short-circuited W(110)/ZrO2(001)/W(110) capacitor with a polar Pca2_1 film, 8 cation planes thick, bcc W strained to fit the film, abrupt single-domain model, polarization counted from cubic fluorite, polarized from bottom to top, with one O moved from the film's outermost layer into the electrode at the top interface, one per 80 Å², neutral cell
functional: r2SCAN+rVV10
remark: not checked against measurements
electron donation from the defect to the bottom electrode (BE) atoms by Bader partitioning: 0.00
electron donation from the defect to the top electrode (TE) atoms by Bader partitioning: -0.45
Bader charge on the moved O atom: -1.17 e
distance the moved O sits past the electrode's first metal plane: 1.18 Å

short-circuited Mo(110)/Hf0.5Zr0.5O2(001)/Mo(110) capacitor with a polar Pca2_1 film, 8 cation planes, ordered alloy, bcc Mo strained to fit, abrupt single-domain slab, polarization taken from cubic fluorite, bottom to top, H interstitial sitting between cation planes 4 and 5 from the bottom, one per 79 Å², neutral cell
functional: r2SCAN+rVV10
remark: not checked against measurements
electron donation from the defect to the bottom electrode (BE) atoms by Bader partitioning: 0.10
electron donation from the defect to the top electrode (TE) atoms by Bader partitioning: 0.18
Bader charge of the added H: 0.59 e

a shorted capacitor of polar (Pca21) Hf0.5Zr0.5O2 (111) between Ir(111) electrodes, 6 cation planes thick, ordered alloy, fcc Ir strained to fit the film, abrupt single-domain model, polarization counted from cubic fluorite, polarized from bottom to top, with one O vacancy just under cation plane 2 from the bottom (by its place in the cubic fluorite), on a site that is fourfold in the bulk, one per 45 Å², neutral cell
functional: r2SCAN+rVV10
remark: not checked against measurements
electron donation from the defect to the bottom electrode (BE) atoms by Bader partitioning: 1.01
electron donation from the defect to the top electrode (TE) atoms by Bader partitioning: -0.08

a shorted capacitor of polar (Pca21) ZrO2 (111) between Ru(0001) electrodes, 6 cation planes thick, hcp Ru strained to fit the film, abrupt single-domain model, polarization counted from cubic fluorite, polarized from bottom to top, with one O vacancy just under cation plane 6 from the bottom (by its place in the cubic fluorite), on a site that is fourfold in the bulk, one per 46 Å², neutral cell
functional: r2SCAN+rVV10
remark: not checked against measurements
electron donation from the defect to the bottom electrode (BE) atoms by Bader partitioning: 0.10
electron donation from the defect to the top electrode (TE) atoms by Bader partitioning: 0.49